Computed values

HSE06+D3(BJ) gives a free-standing 2D crystal of Hf1 Nb2 S8 Ta1 (C2/m) (1 layer) a work function of 5.59 eV.
r²SCAN gives the (111) surface of YbPb3 (Pm-3m) (5.6 Å film) a work function of 3.51 eV.
GGA-PBEsol gives the Ca2 Cr3 O8(110) surface (C2/m) (10.2 Å film) a work function of 4.10 eV.
r²SCAN predicts that the Ag1 Pd3 Zn1(001) surface (C2/m) (14.1 Å film) has a work function of 4.38 eV.
r²SCAN gives the (11-20) surface of Zr3NbC2N2 (P-6m2) (4.8 Å film) a work function of 3.47 eV.
GGA-PBEsol predicts that the (100) surface of Hf5N4 (I4/m) (10.6 Å film) has a work function of 2.86 eV.
r²SCAN predicts that the Co1 Fe5(11-20) surface (P-3m1) (7.9 Å film) has a work function of 4.93 eV.
GGA-PBEsol predicts that the Ge2 Nb1 Sc2 Ti1(001) surface (P-4m2) (7.3 Å film) has a work function of 2.79 eV.
GAM predicts that a (101) slab of Au1 Ta1 (about 12 Å thick ({111} on the underlying cubic axes), with V for the outermost Ta) (remark: doubtful) has a work function of 4.27 eV.
rev-vdW-DF2 predicts that the tetragonal CsO2(001) surface (7.1 Å film) has a work function of 4.19 eV.
HSE12s+SOC gives the (100) surface of ScAsTe (P4/nmm) (5.8 Å film) (remark: doubtful: this k-mesh is coarse for a metal) a work function of 4.80 eV.
r²SCAN gives the Pd5 Zn6(010) surface (C2/m) (12.8 Å film) a work function of 4.51 eV.
r²SCAN predicts that the C1 Hf1 N1 Zr1(11-20) surface (P3m1) (6.4 Å film) has a work function of 3.47 eV.
HSE predicts that the Ag1 Ca1 Sr1(110) surface (C2/m) (12.1 Å film) has a work function of 2.51 eV.
GGA-PBEsol gives substitutional vanadium on the Te site in a sheet of Se6 Te1 Ti2 (1 in 5) a work function of 5.32 eV.
r²SCAN gives the (11-20) surface of CaYSeS (R3m) (7.9 Å film) a work function of 2.41 eV.
r²SCAN predicts that the Al1 La2 Si1(100) surface (P21/m) (11.7 Å film) has a work function of 3.52 eV.
HISS predicts that the Pt5 Rh1 Ta6(001) surface (Immm) (17.8 Å film) has a work function of 4.56 eV.
GGA-PBEsol gives the Nb5 Ta2(0001) surface (R-3m) (19.9 Å film) a work function of 3.99 eV.
HSE12s+SOC predicts that the Al3 La1 Sc2(110) surface (P4/mmm) (7.3 Å film) has a work function of 3.62 eV.
r²SCAN gives a (10-10) slab of Ca2 Cu3 (about 11 Å thick, with Eu for the outermost Ca) a work function of 2.82 eV.
HSEsol gives the Ir2 Mn1 Te6(010) surface (C2/m) (4.0 Å film) (remark: doubtful: this k-mesh is coarse for a metal) a work function of 4.87 eV.
mBEEF gives the La1 Mg1 Pd1(10-10) surface (P-62m) (19.8 Å film) a work function of 2.77 eV.
HSEsol+SOC predicts that the (110) surface of CaAuInGa (C2/m) (8.2 Å film) has a work function of 3.13 eV.
r²SCAN gives the Ni2 Si2 Ta1 Ti1(010) surface (Amm2) (5.9 Å film) a work function of 4.48 eV.
r²SCAN gives the Pd1 Pt2 Sr6(10-11) surface (P-31m) (14.1 Å film) a work function of 2.57 eV.
GGA-PBEsol predicts that the Ga3 Ge2 Pt1 Sc2 Y1(010) surface (Amm2) (17.8 Å film) has a work function of 3.40 eV.
r2SCAN+SOC gives the (10-10) surface of NbW2 (P-3m1) (7.8 Å film) a work function of 3.95 eV.
vdW-DF-cx gives the Al1 Cu1 Pt1(110) surface (F-43m) (6.1 Å film) a work function of 4.68 eV.
HSE predicts that the (10-10) surface of KAg2 (P63/mmc) (9.9 Å film) has a work function of 2.21 eV.
HSE predicts that a (100) slab of Pd2 Zn5 (about 13 Å thick, with Hg for the outermost Zn) has a work function of 4.39 eV.
optB88-vdW predicts that the Au1 N1 Sr2(11-20) surface (R3m) (5.7 Å film) has a work function of 2.05 eV.